Simulation summary

Crystal	Case	Functional	Remark	Result
the reaction Ir(CH2CHCH2)(CO)3* + H* → Ir(CO)3* + CH3CHCH2* on Ir(100)	-	harmonic transition-state theory on RPBE//rev-vdW-DF2	only an estimate, as no saddle converged	common logarithm of the rate constant of the forward reaction in s⁻¹ per site, at 200 °C and unit coverages 4.8; common logarithm of the rate constant of the forward reaction in s⁻¹ per site, at 300 °C and unit coverages 6.2; common logarithm of the rate constant of the forward reaction in s⁻¹ per site, at 400 °C and unit coverages 7.2; log10 of the reverse rate constant in s⁻¹ at 300 °C, per site at unit coverages 3.9
Me-amd → CH3NC(CH3)NCH2 + H step on Co(0001), with all species adsorbed	Me-amd: N,N'-dimethylacetamidinate	harmonic transition-state theory on r2SCAN+rVV10//rev-vdW-DF2	the same calculation in rev-vdW-DF2 missed its lab check on barriers	log10 of the rate constant of the forward reaction in s⁻¹ at 200 °C 6.4; log10 of the rate constant of the forward reaction in s⁻¹ at 300 °C 7.6; log10 of the rate constant of the forward reaction in s⁻¹ at 400 °C 8.4; log10 of the reverse rate constant in s⁻¹ at 300 °C, per site at unit coverages 7.5
the reaction HCOOH* → CHOH* + O* on Mo(321) precovered with 2.7 CH2CHCH2 per nm²	1.11 nm² cell	harmonic transition-state theory on r2SCAN+rVV10//rev-vdW-DF2	the same calculation in rev-vdW-DF2 missed its lab check on clean surfaces' barriers	log10 of the rate constant of the forward reaction in s⁻¹ at 200 °C 10.1; log10 of the rate constant of the forward reaction in s⁻¹ at 300 °C 10.6; log10 of the rate constant of the forward reaction in s⁻¹ at 400 °C 11.0; log10 of the reverse rate constant in s⁻¹ at 300 °C, per site at unit coverages 1.9
loss of one H atom from adsorbed CH3CH(CH3)O to the Pt(111) surface, leaving CH3C(CH3)O* and H*	-	harmonic transition-state theory on r2SCAN+rVV10//rev-vdW-DF2	the same calculation in rev-vdW-DF2 missed its lab check on barriers	log10 of the rate constant of the forward reaction in s⁻¹ at 200 °C 11.2; log10 of the rate constant of the forward reaction in s⁻¹ at 300 °C 11.5; log10 of the rate constant of the forward reaction in s⁻¹ at 400 °C 11.8; log10 of the reverse rate constant in s⁻¹ at 300 °C, per site at unit coverages 5.1
reaction Hf(NH3)Cp2Cl* → Hf(NH2)Cp2Cl* + H* on Hf/N-terminated HfN(100)	-	harmonic transition-state theory on RPBE//rev-vdW-DF2	-	log10 of the rate constant of the forward reaction in s⁻¹ at 200 °C 4.9; log10 of the rate constant of the forward reaction in s⁻¹ at 300 °C 6.3; log10 of the rate constant of the forward reaction in s⁻¹ at 400 °C 7.3; log10 of the reverse rate constant in s⁻¹ at 300 °C, per site at unit coverages -6.4
the reaction CH3CH2CH* → CH3CH2C* + H* on Si-terminated Mo5Si3(110)	-	harmonic transition-state theory on rev-vdW-DF2	this method missed its lab check on barriers	log10 of the rate constant of the forward reaction in s⁻¹ at 200 °C 8.6; log10 of the rate constant of the forward reaction in s⁻¹ at 300 °C 9.3; log10 of the rate constant of the forward reaction in s⁻¹ at 400 °C 9.9; log10 of the reverse rate constant in s⁻¹ at 300 °C, per site at unit coverages 5.0
reaction Cu(cyclo[CCHCHCHCH])* → Cu* + cyclo[CCHCHCHCH]* on Al/Cu-terminated θ-CuAl2(101)	-	harmonic transition-state theory on r2SCAN+rVV10//rev-vdW-DF2	the same calculation in rev-vdW-DF2 missed its lab check on barriers	log10 of the rate constant of the forward reaction in s⁻¹ at 200 °C 5.8; log10 of the rate constant of the forward reaction in s⁻¹ at 300 °C 7.1; log10 of the rate constant of the forward reaction in s⁻¹ at 400 °C 7.9; log10 of the reverse rate constant in s⁻¹ at 300 °C, per site at unit coverages 6.4
the reaction HI* → H* + I* on Rh(111) precovered with 1.9 acac per nm²	1.57 nm² cell, acac: acetylacetonate	harmonic transition-state theory on r2SCAN+rVV10//rev-vdW-DF2	the same calculation in rev-vdW-DF2 missed its lab check on clean surfaces' barriers; the saddle is mainly another motion than the bond's breaking; the slab's lower magnetic state isn't used	log10 of the rate constant of the forward reaction in s⁻¹ at 200 °C 12.5; log10 of the rate constant of the forward reaction in s⁻¹ at 300 °C 12.5; log10 of the rate constant of the forward reaction in s⁻¹ at 400 °C 12.6; log10 of the reverse rate constant in s⁻¹ at 300 °C, per site at unit coverages -5.9
reaction Al(dmap)I2* → Al(dmap)I* + I* on Al-terminated NiAl(100)	dmap: 1-dimethylamino-2-propoxide	harmonic transition-state theory on RPBE//rev-vdW-DF2	no saddle, as the path falls straight to the products	log10 of the rate constant of the forward reaction in s⁻¹ at 200 °C 12.0; log10 of the rate constant of the forward reaction in s⁻¹ at 300 °C 12.1; log10 of the rate constant of the forward reaction in s⁻¹ at 400 °C 12.2; log10 of the reverse rate constant in s⁻¹ at 300 °C, per site at unit coverages 7.2; log10 of the reaction probability per gas-surface collision at 300 °C 0.0
reaction Ru(CH3)Cp(CO)2* → Ru(CH3)Cp(CO)* + CO* on Ru(0001) precovered with 10.1 O per nm²	1.59 nm² cell	harmonic transition-state theory on RPBE//rev-vdW-DF2	may be too fast, as any rise to the separated fragments isn't counted; the reactant is unbound in this method, so this means little	log10 of the rate constant of the forward reaction in s⁻¹ at 200 °C 11.2; log10 of the rate constant of the forward reaction in s⁻¹ at 300 °C 11.6; log10 of the rate constant of the forward reaction in s⁻¹ at 400 °C 11.9
reaction SiN(CH3)2* + H* → HN(CH3)2* + Si* on Si-terminated HfSi(210) (axes b < c < a)	-	harmonic transition-state theory on rev-vdW-DF2	this method missed its lab check on barriers	common logarithm of the rate constant of the forward reaction in s⁻¹ per site, at 200 °C and unit coverages -3.1; common logarithm of the rate constant of the forward reaction in s⁻¹ per site, at 300 °C and unit coverages -0.2; common logarithm of the rate constant of the forward reaction in s⁻¹ per site, at 400 °C and unit coverages 1.9; log10 of the reverse rate constant in s⁻¹ at 300 °C, per site at unit coverages -0.5
ZrCpCl3_ads + Al(CH3)2Cl_ads → ZrCpCl2_ads + Al(CH3)2Cl2_ads on Al-terminated D0_23-ZrAl3(110)	-	harmonic transition-state theory on RPBE//rev-vdW-DF2	further bonds break past the saddle	common logarithm of the rate constant of the forward reaction in s⁻¹ per site, at 200 °C and unit coverages -1.0; common logarithm of the rate constant of the forward reaction in s⁻¹ per site, at 300 °C and unit coverages 1.3; common logarithm of the rate constant of the forward reaction in s⁻¹ per site, at 400 °C and unit coverages 2.8; log10 of the reverse rate constant in s⁻¹ at 300 °C, per site at unit coverages -4.1
reaction Si3H8* → SiH3SiH2* + SiH3* on Si-terminated CoSi2(111) precovered with 1.3 iPr-amd per nm²	1.49 nm² cell, iPr-amd: N,N'-diisopropylacetamidinate	harmonic transition-state theory on rev-vdW-DF2	this method missed its lab check on clean surfaces' barriers; a lower path, on which other bonds change too, may exist; only an estimate, as no saddle converged	log10 of the rate constant of the forward reaction in s⁻¹ at 200 °C 5.0; log10 of the rate constant of the forward reaction in s⁻¹ at 300 °C 6.1; log10 of the rate constant of the forward reaction in s⁻¹ at 400 °C 6.9; log10 of the reverse rate constant in s⁻¹ at 300 °C, per site at unit coverages -3.3; log10 of the reactive sticking coefficient at 300 °C, neglecting site blocking by the layer -7.3
the reaction Mo(PF3)6* → Mo(PF3)5* + PF3* on Mo/N-terminated β-Mo2N(001)	-	harmonic transition-state theory on RPBE//rev-vdW-DF2	a lower path, on which other bonds change too, may exist; only an estimate, as no saddle converged; further bonds break past the saddle; the reactant is unbound in this method, so this means little	log10 of the rate constant of the forward reaction in s⁻¹ at 200 °C -8.2; log10 of the rate constant of the forward reaction in s⁻¹ at 300 °C -4.7; log10 of the rate constant of the forward reaction in s⁻¹ at 400 °C -2.3
decomposition of surface-bound IrF6 to surface-bound IrF5 and F on Si-terminated IrSi(011) (b < a < c) bearing an Cl precoverage of 7.6 per nm²	1.57 nm² cell	harmonic transition-state theory on RPBE//rev-vdW-DF2	the barrier may be too high, as the path starts above the reactants' lowest state; the layer rearranges into a higher form than its reference, and a lower one may exist; the saddle is mainly another motion than the bond's breaking; may be too fast, as any rise to the separated fragments isn't counted	log10 of the rate constant of the forward reaction in s⁻¹ at 200 °C 8.7; log10 of the rate constant of the forward reaction in s⁻¹ at 300 °C 9.4; log10 of the rate constant of the forward reaction in s⁻¹ at 400 °C 9.9
surface reaction SiH2CH3* → CH3* + SiH2* on C54 TiSi2(131) (Si/Ti termination, a < b < c setting)	-	harmonic transition-state theory on rev-vdW-DF2	this method missed its lab check on barriers; the saddle has no imaginary mode on a rigid slab	log10 of the rate constant of the forward reaction in s⁻¹ at 200 °C 7.4; log10 of the rate constant of the forward reaction in s⁻¹ at 300 °C 8.4; log10 of the rate constant of the forward reaction in s⁻¹ at 400 °C 9.0; log10 of the reverse rate constant in s⁻¹ at 300 °C, per site at unit coverages 9.8